1. Ti3P [I-4]: r²SCAN mean atoms-in-molecules (AIM) basin volume for Ti 13.3 Å³, mean atoms-in-molecules (AIM) basin volume for P 21.6 Å³
2. monoclinic potassium tetrafluorocobaltate(II) [C2/m, #12]: r2SCAN+U magnitude of the Co quadrupole coupling constant 99.0 MHz, maximum cobalt nuclear quadrupole resonance (NQR) frequency 20.9 MHz
3. monoclinic C₄H₁₀CuN₂O₄ [C2/m, #12]: r2SCAN+rVV10 shifted to the HSE06 gap refractive index for 589 nm light polarised parallel to the b-axis 1.57, refractive index (589 nm, nearly ⊥ ab plane) 1.63, principal refractive index at 589 nm (7° from a) 1.71
4. cubic Sc₁₁Ir₄ [Fm3̄m, #225]: r²SCAN ε_2^inter(3 eV) 16, ε_2^inter(5 eV) 8.7
5. BaAg3Ge [I4mm]: r²SCAN CIELAB lightness 79, CIELAB a* 1, b* -2, CIE 1976 a,b chroma 2
6. rhombohedral RbLiBe₂Cl₆ [R3̄, #148]: r2SCAN+rVV10 electron effective mass 0.48 m₀
7. rhombohedral Ag₃CrF₆ [R3̄c, #167]: r2SCAN+U net magnetization 0.30 μB/atom
8. monoclinic MnVF₄ [P2₁/c, #14]: r2SCAN+U elastic modulus c44 46.6 GPa, elastic modulus c55 33.0 GPa, elastic modulus c66 64.2 GPa, elastic modulus c15 15.8 GPa, elastic modulus c25 -6.0 GPa, elastic modulus c35 18.1 GPa
9. Zr6NbRh5 [Immm]: r²SCAN bare Drude plasma energy 3.67 eV, smallest eigenvalue of the unscreened plasma frequency tensor 3.22 eV, lowest plasmon energy 11.71 eV, Q_LSP (−ε′/ε″) at 633 nm 0.26, solar-weighted absorptance of an optically thick sample 37 %, fraction of daylight transmitted by a 10-nm-thick film 22 %
10. LiGeSbTe3 [P3m1]: r2SCAN+rVV10 m_h (∥ ab) 0.32 m₀, hole effective mass along the c axis 0.40 m₀
11. rhombohedral Tl₂PbInBr₆ [R3, #146]: r2SCAN+rVV10 formation energy per atom -0.90 eV/atom
12. monoclinic calcium orthotellurate [P2₁/c, #14]: r²SCAN hole effective mass at 8° from the normal to the ab plane 2.9 m₀, hole effective mass along the b axis 6.3 m₀, hole effective mass at 8 degrees from the crystallographic a direction 8.1 m₀
13. rhombohedral YRhPd₂Ga₄ [R3̄m, #166]: r²SCAN Fermi-level density of states 0.36 per eV per atom
14. orthorhombic Fe₂IrB [Cmcm, #63]: r²SCAN CIELAB lightness 81, CIELAB a* -1, b* 2, CIE 1976 a,b chroma 2
15. PbHgCdF6 [P-31c]: r²SCAN calculated energy gap 2.87 eV
16. orthorhombic Mg₃Ag₃Zn₂ [Immm, #71]: r²SCAN mean atoms-in-molecules (AIM) basin volume for Mg 6.1 Å³, mean atoms-in-molecules (AIM) basin volume for Ag 27.4 Å³, mean atoms-in-molecules (AIM) basin volume for Zn 18.1 Å³
17. monoclinic AgCuO₂ [C2, #5]: r2SCAN+U formation energy per atom -0.49 eV/atom
18. orthorhombic SrIrGa₃Al [Pmma, #51]: r²SCAN Fermi-level density of states 0.24 per eV per atom
19. Sr2Ir2O7 [Imma]: r²SCAN total spin magnetization with SOC 0.98 μB per formula unit
20. LuRuH4 [Ama2]: r²SCAN ε_2^inter(3 eV) 8.3, ε_2^inter(5 eV) 5.3
21. Mg2PdGa [P63/mmc]: r²SCAN Fermi-level density of states 0.27 per eV per atom
22. monoclinic C₄H₂O₄Pb [P2₁/c, #14]: HSE06 calculated energy gap 4.41 eV
23. cubic CaMgRh₄ [F4̄3m, #216]: r²SCAN formation energy per atom -0.34 eV/atom
24. monoclinic ZrTiIr₂Bi₂ [Pm, #6]: HSE06 calculated energy gap 1.10 eV
25. hexagonal Sc₆RuSb₂ [P6̄2m, #189]: r²SCAN ε_2^inter(0.5 eV) 52, ε_2^inter(0.75 eV) 42, ε_2^inter(1 eV) 30, ε_2^inter(1.25 eV) 28, ε_2^inter(1.5 eV) 19, ε_2^inter(2 eV) 9.7
26. orthorhombic YPt₄ [Imma, #74]: r²SCAN σ_abs/V for a small spherical nanoparticle in water at λ = 400–700 nm 14 μm²/μm³, σ_abs/V for a small spherical nanoparticle in water at λ = 700–1350 nm 4.1 μm²/μm³
27. orthorhombic SrZr₂Se₄ [Cmcm, #63]: r2SCAN+rVV10 formation energy per atom -1.75 eV/atom
28. orthorhombic CaNi₂Si₃ [Cmcm, #63]: r²SCAN principal component of the electric field gradient at the calcium site -1.47 ×10²¹ V/m², calcium electric field gradient (EFG) asymmetry parameter 0.40, magnitude of the Ca quadrupole coupling constant 1.45 MHz, maximum calcium nuclear quadrupole resonance (NQR) frequency 0.307 MHz, principal component of the electric field gradient at the nickel site -2.74 ×10²¹ V/m², nickel electric field gradient (EFG) asymmetry parameter 0.48
29. monoclinic Ca(OH)At [C2/m, #12]: r2SCAN+SOC spin splitting ΔE_VB 0.00 meV, spin-splitting parameter α of the valence band 0.00 eV Å, spin splitting Δ_CB 0.00 meV, linear spin-splitting coefficient of the conduction band 0.00 eV Å
30. cubic Rb₄Pa₃NpO₁₂ [Im3̄m, #229]: r²SCAN magnitude of the Np spin magnetic moment with spin-orbit coupling 1.71 μ_B
31. HoYGeI2 [P3m1]: r2SCAN+rVV10 energy separation ΔE to the next valence band 0.00 eV
32. rhombohedral CaBi₂ScO₆ [R3, #146]: r2SCAN shifted to the HSE06 gap long-wavelength refractive index 2.49, ion-clamped dielectric constant 6.18, real refractive index (589 nm) 2.43, birefringence Δn at long wavelengths 0.071, birefringence at 589 nm 0.301, direct absorption edge (α = 1 μm⁻¹) 1.06 eV